Computed values

Ge5SSe3Te (R3m) by r2SCAN => E_form -0.1 eV atom⁻¹
cubic LiZrIrSi (F-43m) by r2SCAN => E_form -0.9 eV atom⁻¹
Ni2AuPb (P4/mmm) by r2SCAN => E_form 0.2 eV atom⁻¹
tetragonal NbRhCo2 (P4/mmm) by r2SCAN => E_form -0.2 eV atom⁻¹
AgPtCu (P4/nmm) by LDA => E_form 0.0 eV atom⁻¹
rhombohedral InGa4As5 (R3m) by r2SCAN => E_form -0.4 eV atom⁻¹
ScBiS2 (C2/c) by HSE06 (remark: doubtful: it includes the strain energy of another functional's geometry) => E_form -1.4 eV atom⁻¹
ZrWSn2Se6S2 (C2/m) by r2SCAN => E_form -0.7 eV atom⁻¹
rhombohedral Ta2V3Cr (R-3m) by HSE06 => E_form -0.1 eV atom⁻¹
Rb2MoOBr5 (I4mm) by mBEEF => E_form -1.6 eV atom⁻¹
trigonal In5GaAs3Bi3 (P3m1) by PBEsol => E_form 0.0 eV atom⁻¹
orthorhombic Ta3Al5 (Cmmm) by SevenNet-0 (machine-learned potential) => E_form -0.3 eV atom⁻¹
monoclinic Be2ZnCdTe4 (Pm) by r2SCAN+D3(BJ)-ATM => E_form -0.5 eV atom⁻¹
YCoAl2 (Cmcm) by HSE06 (remark: doubtful: it includes the strain energy of another functional's geometry) => E_form -0.4 eV atom⁻¹
orthorhombic Bi2GeO5 (Cmc2_1) by WC (remark: doubtful: it includes the strain energy of another functional's geometry) => E_form -1.4 eV atom⁻¹
trigonal Pt9Al2In (P-3m1) by SCAN+rVV10 => E_form -0.7 eV atom⁻¹
tetragonal Zr4CdAg (P4/mmm) by HSE06 => E_form -0.1 eV atom⁻¹
monoclinic CdMg3ZnS2Te3 (Cm) by PET-OMAD-S+D3(BJ) (machine-learned potential) => E_form -0.8 eV atom⁻¹
monoclinic Ta4CN (C2/m) by PBEsol => E_form -0.8 eV atom⁻¹
orthorhombic MgCd3SeTe3 (Pmm2) by optPBE-vdW => E_form -0.6 eV atom⁻¹
Ti3PtB4 (Pmmm) by r2SCAN+SOC => E_form -1.1 eV atom⁻¹
trigonal Ga2Al2P3N (P3m1) by LDA (remark: doubtful: it includes the strain energy of another functional's geometry) => E_form -0.5 eV atom⁻¹
tetragonal TaTiGe (I4/mmm) by PBEsol => E_form -0.5 eV atom⁻¹
MnIrBr6 (R-3) by r2SCAN => E_form -0.7 eV atom⁻¹